Crystal	System	Functional	Electronic density of states near the Fermi level (within about 0.2 eV) [states/eV per atom]
NbSeTe	sheet, on the lattice of MoSeTe	rSCAN	1.089